formula & symmetry & case & method & remark & ¹⁴N nuclear quadrupole coupling constant [MHz] & Voronoi atomic spin population ρ [electrons] \\
\hline
wurtzite AlN & P63mc & Li on Al's site next to S on N's site, charge +2, spin 3/2, about C3v symmetry, nucleus: N with 4 Al at 1.87 to 1.90 Å, 2.91 Å from the atom with the most spin, mean of 6 alike & r2SCAN on HSE06 geometries & the ground state is unsure & 0.13 & 0.042 \\